Simulation summary

[PBEsol on HSE06 geometries] amorphous Al2O3 film on amorphous InGaZn4O7, interstitial H (charge +1; 2.1 Å into the amorphous InGaZn4O7 from the interface; nearest its centre are H at 0.0 Å, O at 1.0 Å and O at 2.4 Å) in a stack (remark: atoms' shifts narrowly missed their lab check; one small model of the interface): defect-induced In 3d BE shift in the initial-state approximation (one atom, 2.6 Å from the defect center) = 0.41 eV, defect-induced In 3d BE shift in the initial-state approximation (one atom, 2.7 Å from the defect center) = 0.42 eV, defect-induced Al 2p BE shift in the initial-state approximation (one atom, 2.9 Å from the defect center) = 0.29 eV, defect-induced chemical shift of the oxygen 1s binding energy (initial state, one atom, lower-valued of 2 environments at 2.9 Å from the defect centre) = 0.17 eV, defect-induced O 1s XPS binding energy shift in the initial-state approximation for the one atom of the higher-valued of 2 types located 2.9 Å from the center of the defect = 0.28 eV, defect-induced chemical shift of the oxygen 1s binding energy (initial state, one atom, lower-valued of 2 environments at 3.0 Å from the defect centre) = 0.21 eV